Computed values

Hf₂Pt₉Zn intermetallic [P4/mmm], Pd atom occupying a Pt lattice site (Pd_Pt) (site 2 of 4), substituted fraction x = 1/18
functional: DFT-PBEsol
substitution energy: 0.20 eV

strontium iron tantalum oxide Sr₂FeTaO₆, (010) surface slab, ~11 Å thick, outermost O replaced by Se
functional: HISS
remark: doubtful: the result may owe much to the strain of another method's geometry
magnetic moment: 0.40 μB per atom

La₃Bi₇ intermetallic, (010) surface slab, thickness t ≈ 13 Å
functional: rev-vdW-DF2
remark: doubtful
work function: 3.67 eV

niobium tungsten sulfide Nb₂WS₆ [C2/m], freestanding sheet, 2L
functional: r2SCAN+D3(BJ)
cleavage energy: 0.48 J/m²

La₆In₂Al intermetallic [P-62m]
functional: DFT-r2SCAN
volume: 33.4 Å³ per atom

Pt₈ZnIn₅Ga₂ intermetallic [Amm2]
functional: DFT-r2SCAN
mean distance from In to its 12 nearest neighbours: 2.938 Å

GePTe₃ [P2₁/m]
functional: r2SCAN+rVV10
density of states within about 0.4 eV of the Fermi level: 0.413 states/eV per atom

Pt₂Al₃ intermetallic [P-3m1], Ta atom occupying a Pt lattice site (Ta_Pt), substituted fraction x = 1/18
functional: vdW-DF2
density of states within about 0.4 eV of the Fermi level: 0.284 states/eV per atom